Within DFT (r2SCAN), UNi4P2 (P42/mnm) is found to have a shear modulus of elasticity of 73 GPa and a modulus of elasticity of 193 GPa.
Within DFT (r2SCAN), the yttrium zirconium nitride Y3Zr2N4 (P-3m1) is found to have a shear modulus of elasticity of 75 GPa and a modulus of elasticity of 194 GPa.
the lithium rhodium sulfide LiRhS2 (P-3m1) was studied in DFT (r2SCAN), where its shear modulus of elasticity equals 42 GPa and its modulus of elasticity equals 107 GPa.
the Y-In compound YIn7 (Fm-3m) was studied in DFT (r2SCAN), where its shear modulus of elasticity equals 14 GPa and its modulus of elasticity equals 38 GPa.